Simulation summary

At the r2SCAN+rVV10 level, the etch step (*O)SiF3 + H(g) → *OH + SiF3(g) (H• breaking the last Si-O back bond, from the O side; once the site has reacted with 2 HF) on α-cristobalite SiO2(101) with 4.9 F per nm² (1.63 nm² cell) shows a length of the new O-H bond in the product of 0.97 Å.